First-principles data

Ar-doped Σ13 (320)[001] symmetric tilt grain boundary in fcc Cu (one solute atom per 0.69 nm²) was studied in DFT-r2SCAN (remark: not checked against measurements), where its free-surface segregation energy from a substitutional site in bulk Cu (negative if bound) (solute at its most stable site on either fracture surface) equals -6.05 eV.
Within DFT-r2SCAN, Pd segregated to the coincidence interface between Cu(111) and Al-terminated wurtzite AlN(0001) (one solute atom per 0.72 nm², matched at 13:9 surface cells, rotated by 13.9°, AlN strained by -2.2% and -2.2%) (remark: not checked against measurements; an idealized interface, with no sites tried inside the AlN; the conductor would break within itself first; includes a transfer of charge that parted faces wouldn't have) is found to have a free-surface segregation energy from a substitutional site in bulk Cu (negative if bound) (solute on the AlN fracture surface) of -0.96 eV.